- Fr₃Au₄ (Cmcm): r2SCAN meta-GGA volume 35.2 Å³/atom